DFT results

| formula | space group | case | functional | remark | result |
|---|---|---|---|---|---|
| Co5Pt3Ni6 | #156 | - | HSE12 | doubtful: the cell isn't fully relaxed | density of states N(E) averaged over approximately E_F ± 0.4 eV 0.322 states/eV per atom; spin polarization near the Fermi level -24.82 %; largest on-site spin moment 2.371 μ_B |
| HfTiCo2Cu2Al2 | P-4m2 | neutral Hf vacancy, 32-atom cell | PBEsol | - | density of states N(E) averaged over approximately E_F ± 0.4 eV 0.737 states/eV per atom; spin polarization near the Fermi level -1.64 %; M_tot per cell 0.681 μ_B; largest on-site spin moment 0.146 μ_B |
| Pd3Al | #140 | Ge_Al center, substituted fraction x = 1/8 | r2SCAN+SOC | - | density of states N(E) averaged over approximately E_F ± 0.4 eV 0.499 states/eV per atom |
| ZrPd2Au | I4/mmm | Ag substituting for Pd, 1 in 16 | PBEsol | - | density of states N(E) averaged over approximately E_F ± 0.4 eV 0.352 states/eV per atom |
| PtAu2Zn | #99 | Cu_Zn center, substituted fraction x = 1/8 | SCAN+rVV10 | - | density of states N(E) averaged over approximately E_F ± 0.4 eV 0.295 states/eV per atom |
| Ti3Pt2Zn | Pmma | V substituting for Ti (next to 4 Pt, 4 Ti and 4 Zn), 1 in 12 | PBEsol | - | density of states N(E) averaged over approximately E_F ± 0.4 eV 0.933 states/eV per atom; spin polarization near the Fermi level 0.78 %; largest on-site spin moment 0.810 μ_B |
| Zn8AlGa | #12 | - | r2SCAN-L | - | density of states N(E) averaged over approximately E_F ± 0.4 eV 0.293 states/eV per atom |
| ZrTaCSn | #164 | O_C center (next to 6 Zr), substituted fraction x = 1/8 | r²SCAN | - | density of states N(E) averaged over approximately E_F ± 0.4 eV 0.395 states/eV per atom |
| Mg3In2Sn3 | #2 | Ga_In center, substituted fraction x = 1/8 | PBEsol | - | density of states N(E) averaged over approximately E_F ± 0.4 eV 0.411 states/eV per atom |
| Sn4As3S | #65 | V_As (q = 0) center (site 1 of 2), 32-atom simulation cell | LDA | - | density of states N(E) averaged over approximately E_F ± 0.4 eV 0.379 states/eV per atom |
| MnCoFe4Pt2Pd2Ni2 | #6 | - | HSE06 | - | density of states N(E) averaged over approximately E_F ± 0.4 eV 0.330 states/eV per atom; spin polarization near the Fermi level -31.73 %; largest on-site spin moment 3.929 μ_B |
| TaW3Mo2N6 | #156 | V_N (q = 0) center (site 6 of 6), 48-atom simulation cell | HSE12 | - | density of states N(E) averaged over approximately E_F ± 0.4 eV 0.419 states/eV per atom |